Simulation summary

When AlBrI* dissociation to AlBr* + I* on the Al3Sc(111) surface exposing both Al and Sc is calculated with harmonic transition-state theory on optB88-vdW//rev-vdW-DF2 (remark: the same calculation in rev-vdW-DF2 missed its lab check on barriers), the log10 of the forward rate coefficient in s⁻¹ at 200 °C is 11.9, the log10 of the forward rate coefficient in s⁻¹ at 300 °C is 12.0, the log10 of the forward rate coefficient in s⁻¹ at 400 °C is 12.1 and the log10 of the site-normalized backward rate constant in s⁻¹ at unit coverages, 300 °C is 10.4.